Simulation summary

θ-Al2O3 in C2/m, pair made of Ga on the Al site and an O vacancy defect, charge +1, spin 1/2, on the Al site with 4 O at a mean 1.77 Å and the O site with 3 Al at a mean 1.83 Å, about Cs symmetry, nucleus: Al with 5 O at 1.83 to 1.96 Å, 3.36 Å from the atom with the most spin, mean of 2 alike by DD-PBE0 on HSE06 geometries (remark: this charge is never the stable one; the isotropic part lacks core polarization) -> isotropic hyperfine parameter a for ²⁷Al 14.0 MHz, axial part b of the aluminum-27 hyperfine interaction (A∥ = A_iso + 2b) 3.52 MHz
2H-AlN, pair made of Hf on the Al site and an Al vacancy defect, charge -1, spin 1/2, about C1 symmetry, nucleus: Al with 4 N at 1.87 to 1.89 Å, 1.87 Å from the atom with the most spin by r2SCAN on HSE06 geometries (remark: the isotropic part lacks core polarization) -> isotropic hyperfine parameter a for ²⁷Al -29.5 MHz, axial part b of the aluminum-27 hyperfine interaction (A∥ = A_iso + 2b) 1.10 MHz
α-quartz SiO2 in P3221, Al on Si's site next to interstitial Na, charge +1, spin 1/2, about C1 symmetry, nucleus: Al with 4 O at 1.68 to 1.81 Å, part of the defect, 1.81 Å from the atom with the most spin by DD-PBE0 on HSE06 geometries (remark: HSE06, which gave the structure, may spread the hole too far; the isotropic part lacks core polarization) -> isotropic hyperfine parameter a for ²⁷Al -30.4 MHz, axial part b of the aluminum-27 hyperfine interaction (A∥ = A_iso + 2b) 0.98 MHz
anatase TiO2, pair made of Al on the Ti site and N on the O site, charge +1, spin 1/2, about Cs symmetry, nucleus: Al with 4 O at 1.77 to 1.89 Å and 1 N at 1.88 Å, part of the defect, 1.88 Å from the atom with the most spin by HSE06 hybrid DFT (remark: the isotropic part lacks core polarization) -> isotropic hyperfine parameter a for ²⁷Al -23.1 MHz, axial part b of the aluminum-27 hyperfine interaction (A∥ = A_iso + 2b) 0.78 MHz